DFT results

Task: estimate the optB86b-vdW result for LuNbS2O2 (space group No. 5) (remark: doubtful: it includes the strain energy of another functional's geometry).
Answer: mixing energy relative to LuNbO4 and LuNbS4 in the C2/c structure 144.8 meV atom⁻¹